Computed values

Ir (Fm-3m), free-standing 3.11 nm thick (111) film, 14 atomic layers, 300 K, current along [1-21]; PBEsol on rescaled r²SCAN geometries (remark: not checked against measurements); width-normalized ballistic conductance at ΔEF = -0.2 eV 68.5 G₀/nm; width-normalized ballistic conductance at ΔEF = -0.1 eV 68.3 G₀/nm; width-normalized ballistic conductance at ΔEF = +0.1 eV 67.7 G₀/nm; width-normalized ballistic conductance at ΔEF = +0.2 eV 66.3 G₀/nm
cubic Rh (Fm-3m, #225), free-standing 0.76 nm thick (100) film, thickness 4 ML, temperature 300 K, current direction [011]; PBEsol + non-self-consistent spin-orbit coupling on rescaled r²SCAN geometries (remark: not checked against measurements; functionals differ widely on its moments); width-normalized ballistic conductance at ΔEF = -0.2 eV 19.4 G₀/nm; width-normalized ballistic conductance at ΔEF = -0.1 eV 21.5 G₀/nm; width-normalized ballistic conductance at ΔEF = +0.1 eV 18.3 G₀/nm; width-normalized ballistic conductance at ΔEF = +0.2 eV 15.0 G₀/nm
cubic NiAl (Pm-3m, #221), free-standing 0.74 nm thick (111) film, 9 atomic layers, Al-terminated on both sides, T = 300 K, transport along [10-1]; RPBE on rescaled r²SCAN geometries (remark: not checked against measurements); width-normalized ballistic conductance 9.95 G₀/nm; specific ballistic conductance Gb/A 1.02 ×10¹⁵ S/m²; ballistic G/A as a fraction of the bulk value 1.02; conductivity normalised by its bulk value at the same constant τ 0.800
cubic Mo (Im-3m, #229), free-standing 2.9 nm thick (110) film, 13 atomic planes, ordered array of 7.1 N adatoms per nm² on the upper surface, at 300 K, current flow in the [001] direction; PBEsol on rescaled r²SCAN geometries (remark: not checked against measurements); width-normalized ballistic conductance 35.6 G₀/nm; specific ballistic conductance Gb/A 0.960 ×10¹⁵ S/m²; ballistic G/A as a fraction of the bulk value 0.732; conductivity normalised by its bulk value at the same constant τ 0.590; ballistic conductance relative to the clean film along the same crystal direction 0.717